Simulation summary

compound & case & functional & remark & result & lab value \\
\hline
substrate-free HfO$_2$ film 6 cation layers thick, cut parallel to the (001) plane of the monoclinic P21/c crystal & 2×1 cell, bare, doped with 2 Gd for Hf and 1 O vacancy per 53 Å² cell, dopants in the outermost cation layer & r2SCAN+rVV10 & not checked against measurements; includes a lasting rearrangement of the host & mean effective coordination number of Gd 4.55; mean bond length of Gd 2.248 Å; mean Bader charge of Gd 2.12 e; shortest distance from Gd to Gd 4.53 Å; shortest distance from Gd to O vacancy 2.29 Å; mean change in the bond vectors far from the dopants 0.03 Å & - \\
a 3-atom Sb cluster on bare monoclinic HfO2(-111) & unreacted with the surface & rev-vdW-DF2 & the same calculation in r2SCAN+rVV10 missed its lab check; the heaped form may be barely stable, or a saddle & energy of the heaped or upright form less the flat-lying form 1.00 eV & - \\
amorphous phosphosilicate with a 1:8 phosphorus-to-silicon atom ratio (represented by Si$_{32}$P$_4$O$_{74}$) & reaction P-O + H2 → P-H + H-O of one molecule with one P-O bond, attack on the P of one PO4 unit, at a 1.58 Å bond selected for a low-lying product, leaving O shared by 1 P and 1 Si at an angle of 147° & transition-state theory on r2SCAN+rVV10 & not checked against measurements; the glass is a bond-switching model; the highest of 2 saddles; the H passes by way of another atom; a higher saddle may lie on the way; no tunnelling or back reaction & log10 of the prefactor in s⁻¹ (including the zero-point term, 25 °C) 12.1; log10 of the rate constant in s⁻¹ (once the molecule is beside the bond, 400 °C) -4.1; log10 of the rate per bond in s⁻¹ (in equilibrium with the gas at 1 bar, 400 °C) -9.6; log10 of the prefactor in s⁻¹ (including the zero-point term, 400 °C) 11.8; log10 of the rate constant in s⁻¹ (once the molecule is beside the bond, 900 °C) 2.5; log10 of the rate per bond in s⁻¹ (in equilibrium with the gas at 1 bar, 900 °C) -2.7 & - \\
4H-CSi & Be atom occupying a Si lattice site, minimum-energy configuration at every charge state & HSE & the spin is unsure; not checked against measurements & transition level above valence band (0/-1) 0.43 eV; pressure coefficient of the transition level's height above the valence band (0/-1) 2 meV/GPa; pressure coefficient of the transition level's depth below the conduction band (0/-1) 0 meV/GPa & CSi (6H, P63mc): defect level above the valence band = 320 meV (for Be, acceptor) \\